First-principles data

Calculations on a Zn atom (bonded to 4 O at 1.95 to 2.03 Å) in glassy InGaZnO₄ (quenched structure 1, no defects) with r2SCAN with semicore states (remark: such values missed their lab check; a learned potential made the glass) yield a ⁶⁷Zn NQCC (C_Q) of 25.3 MHz.